First-principles data

Sc4Pt3Cu (Pm) was studied in r²SCAN, where its unscreened intraband plasma energy equals 3.37 eV, its smallest eigenvalue of the unscreened plasma frequency tensor equals 2.58 eV, its lowest-energy plasmon equals 12.00 eV, its absorptance averaged over the solar spectrum in the opaque limit equals 43 %, its daylight transmittance of a 10 nm film equals 31 % and its spectral width of the indefinite-permittivity range equals 0.00 eV.

Within r²SCAN, TiRh3Al2 (P4/mmm) is found to have a mean net atomic charge of Ti from Bader analysis of 1.52 e, a mean net atomic charge of Rh from Bader analysis of -1.81 e and a mean net atomic charge of Al from Bader analysis of 1.95 e.